Simulation summary

| Compound | System | Functional | Remark | Result |
|---|---|---|---|---|
| van der Waals heterobilayer of MgCl2 on GaS, antiparallel, sliding AbbA BaC → AbbA CbA | atomic planes listed from the bottom, A/B/C for anions, layers strained to share one in-plane unit cell | LDA | not checked against measurements | lattice constant a 3.541 Å; change in the electrostatic potential jump, upper minus lower vacuum 30.6 mV; magnitude of ΔP_2D/2 on switching (out-of-plane dipole per unit area) 0.135 pC/m; Eb for sliding from AbbA BaC stacking 10.49 meV per unit cell; sliding barrier per area (out of AbbA BaC stacking) 0.966 meV/Å²; ΔE_slide from AbbA CbA stacking 9.04 meV per unit cell |
| MoGe2N4 homobilayer, layers parallel, sliding from AbBcBbA BcCaCcB into AbBcBbA CaAbAaC stacking | atomic planes listed from the bottom, A/B/C for anions and a/b/c for cations | r2SCAN+rVV10 | - | unit-cell parameter frozen at the single-layer value 2.996 Å |
| a bilayer of WSSe (Se-W-S from the bottom) on WSSe (S-W-Se from the bottom) sliding from AbA BcB to AbA CaC stacking | under a vertical pressure of 8 GPa, sites lettered from the bottom, anions in capitals | rev-vdW-DF2 | not checked against measurements | unit-cell parameter frozen at the single-layer value 3.234 Å; change in the electrostatic potential jump, upper minus lower vacuum 218.8 mV; magnitude of ΔP_2D/2 on switching (out-of-plane dipole per unit area) 0.969 pC/m; 2D elastic stiffness c11 (single layer) 137.3 N/m; 2D elastic stiffness c12 (single layer) 26.4 N/m |
| bilayer of α-In2Se3-type In2Te3 (fourfold side up) on α-In2Se3-type In2Te3 (fourfold side down) sliding from AbBcA BcAaB to AbBcA CaBbC stacking | atomic planes listed from the bottom, A/B/C for anions and a/b/c for cations | LDA | not checked against measurements; a layer's own planes slip at some shifts, so it may keep its form only by symmetry | unit-cell parameter frozen at the single-layer value 4.264 Å |
| bilayer of H-MoSTe (S-Mo-Te from the bottom) sliding from AbA BaB to AbA CbC stacking | atomic planes listed from the bottom, A/B/C for anions and a/b/c for cations | LDA | not checked against measurements | unit-cell parameter frozen at the single-layer value 3.292 Å |
| bilayer of GaSe-type Ga2SSe (S-Ga-Ga-Se from the bottom) sliding from AbbA BccB to AbbA CaaC stacking | atomic planes listed from the bottom, A/B/C for anions and a/b/c for cations | optB86b-vdW | not checked against measurements | unit-cell parameter frozen at the single-layer value 3.684 Å; change in the electrostatic potential jump, upper minus lower vacuum 34.2 mV; magnitude of ΔP_2D/2 on switching (out-of-plane dipole per unit area) 0.151 pC/m |
| bilayer of BiTeI (Te-Bi-I from the bottom) sliding from AbC AcB to AbC BaC stacking | atomic planes listed from the bottom, A/B/C for anions and a/b/c for cations | r2SCAN+rVV10 | - | unit-cell parameter frozen at the single-layer value 4.352 Å |
| a parallel bilayer of CdI2-type PbBr2 sliding from AbC AbC to AbC BcA stacking | sites lettered from the bottom, anions in capitals | optB86b-vdW | not checked against measurements | unit-cell parameter frozen at the single-layer value 4.352 Å |
| bilayer of HfSSe (Se-Hf-S from the bottom) on GaSe sliding from AbbA BcA to AbbA CaB stacking | atomic planes listed from the bottom, A/B/C for anions, layers strained to share one in-plane unit cell | optB86b-vdW | not checked against measurements | lattice constant a 3.720 Å; change in the electrostatic potential jump, upper minus lower vacuum 100.9 mV; magnitude of ΔP_2D/2 on switching (out-of-plane dipole per unit area) 0.446 pC/m |
| parallel bilayer of GaSe-type AlSe on ZrS2 sliding from AbC AbbA to AbC BccB stacking | atomic planes listed from the bottom, A/B/C for anions, layers strained to share one in-plane unit cell | rev-vdW-DF2 | not checked against measurements | lattice constant a 3.707 Å; change in the electrostatic potential jump, upper minus lower vacuum -33.3 mV; magnitude of ΔP_2D/2 on switching (out-of-plane dipole per unit area) 0.148 pC/m |
| α-In2Se3-type AlInTe3 QL, atomic order Te-Al-Te-In-Te (bottom first) | relaxation started from the polar configuration with the tetrahedral metal site below the octahedral one | r2SCAN | not checked against measurements; another form is lower than the polar one | lattice constant a 4.251 Å; thickness d (outermost atomic plane to outermost atomic plane) 7.05 Å; height of the central anion layer above the metals' mean position 0.338 Å; out-of-plane polarization P_2D (positive upward) -9.68 pC/m; electrostatic potential difference (top vacuum minus bottom vacuum) -1.094 V |